Simulation summary

According to r²SCAN+U, Rb2ScTiCl6 (P-3m1, No. 164) has an average volume per atom of 27 Å³/atom. According to GGA-PBE, Pb3GeO5 (P2_1, No. 4) has a ρ of 7.76 g/cc, a signed distance to the hull of all other phases (positive above) of 5 meV atom⁻¹ and a cohesive energy of the solid of 4.45 eV atom⁻¹. At the HSE level, RbBr5 (P4bm, No. 100) shows a computed bandgap of 2.0 eV. According to r²SCAN, Mg2TcO4 (C2/c, No. 15) has a ρ of 4.66 g/cc, a signed distance to the hull of all other phases (positive above) of 57 meV atom⁻¹ and a cohesive energy of the solid of 5.37 eV atom⁻¹.